* fluorinated monoclinic HfO2(001), with 7.6 bridging F per nm², after adsorbing 7.6 HF per nm², 1.05 nm^2 surface supercell: r2SCAN+rVV10 (remark: a rebuilt layer, which a real surface needn't reach; from a provisional projection; the starting surface has a lower form) mean ICOHP of the intact O–Hf back bonds before modification, for surface O bonded to 2 H of the added atoms -7.05 eV, post-modification mean ICOHP of surviving back bonds to Hf at surface O bonded to 2 added H -3.02 eV